Computed values

Crystal & Space group & Case & Method & Remark & Bulk modulus [GPa] & measured \\
\hline
LuNiSi & #109 & - & HSE06 & - & 120 & - \\
Co$_2$Pt$_2$Ni$_3$Al$_7$ & #123 & - & PBEsol & - & 188 & - \\
HgCdSTe & #160 & - & r2SCAN & - & 47 & - \\
TiCo3Pt5 & Imm2 & - & SevenNet-l3i5 (machine-learned potential) & - & 211 & - \\
KNaMnCl$_6$ & #149 & - & MACE-MPA-0 (machine-learned potential) & - & 8 & - \\
Cu$_2$Cr$_3$VS$_8$ & #166 & - & r2SCAN & - & 98 & - \\
ScIrRu$_2$ & #123 & - & MACE-MPA-0 (machine-learned potential) & - & 207 & - \\
Mn$_6$ZnSn & #6 & - & MACE-MPA-0 (machine-learned potential) & doubtful & 83 & - \\
Na$_3$TaSeTe$_3$ & #160 & - & PET-OMat-S (machine-learned potential) & - & 16 & - \\
Zn$_3$Hg$_3$Se$_5$Te & #156 & - & MACE-MPA-0 (machine-learned potential) & - & 44 & - \\
C6H14As4O4Te2 & P-1 & - & rVV10 & - & 8 & - \\
Zr4CuIn3 & P4/mmm & - & SevenNet-0 (machine-learned potential) & - & 102 & - \\
Pt$_4$Co$_4$Si$_3$Ge & #6 & - & PET-OMat-S (machine-learned potential) & - & 193 & - \\
Co$_7$Sn & #225 & - & PET-OMat-S (machine-learned potential) & - & 159 & - \\
LuC2 & C2/c & on the lattice of GdC2 & r2SCAN & - & 52 & - \\
TiNb$_2$Ga$_3$ & #65 & - & HSE06 & - & 150 & - \\
Y$_4$IrS$_3$ & #65 & - & SevenNet-0 (machine-learned potential) & - & 75 & - \\
MnSiN$_2$ & #194 & - & SevenNet-l3i5 (machine-learned potential) & not the ground state; doubtful: it relaxed to a cell whose proportions differ from the given one's by over 8% & 152 & - \\
MgCd4Zn3S8 & P3m1 & - & MACE-MPA-0 (machine-learned potential) & - & 56 & - \\
Pd$_3$FePt$_4$ & #123 & cell parameters taken from Mn$_3$FePt$_4$ & PET-OMat-S (machine-learned potential) & - & 115 & - \\
KCaTa$_2$O$_6$ & #65 & - & SevenNet-0 (machine-learned potential) & - & 163 & - \\
Au$_3$Ag$_4$In$_2$ & #12 & - & PBEsol & - & 121 & - \\
CaZnBiSb & #139 & cell parameters taken from SrZnBiSb & PBEsol & - & 30 & - \\
CsClF & #139 & - & BEEF-vdW & - & 16 & - \\
In2Zr2Se3S3 & Pm & - & MACE-MPA-0 (machine-learned potential) & - & 28 & - \\
SrMoF$_6$ & #225 & - & WC & - & 55 & - \\
Sc3Ni2Zn & P4/mmm & - & PBEsol & - & 104 & - \\
Sr2CoPt3Si4 & P-4m2 & - & PET-OMat-S (machine-learned potential) & - & 109 & - \\
La2Ru3CoGa4 & P-4m2 & - & PET-OMat-S (machine-learned potential) & - & 98 & - \\
AgSc$_2$CSn & #123 & - & BEEF-vdW & - & 91 & - \\
HfTi$_2$N$_3$ & #11 & - & PBEsol & - & 282 & - \\
rock-salt InSb & #225 & pressurized to 1 GPa & MACE-MPA-0 (machine-learned potential) & - & 52 & InSb (phase not stated) at ambient pressure: bulk modulus = 47.9 GPa (77.6 K, from single-crystal elastic constants) \\